Calculated properties

| crystal | space group | system | method | mean distance to the nearest neighbour [Å] | distance between the film's outermost nuclei [Å] | shortest distance between two atoms [Å] |
|---|---|---|---|---|---|---|
| (110) tetragonal Zn₃CoTi₄ surface | P4/mmm, no. 123 | 4.3 Å thin film | PBEsol | 2.512 | 2.900 | 2.293 |
| (001) monoclinic Sn₃InAg surface | C2/m, no. 12 | 17.4 Å thin film | r2SCAN | 2.833 | 15.02 | 2.761 |